DFT results

Crystal; Space group; System; Theory; Electrons' conductivity mass [mₑ]
zinc beryllium telluride ZnBeTe2; I-42d; carriers: electrons; a thermal average over PBEsol's bands (fitted to HSE06's, with spin-orbit coupling); 0.39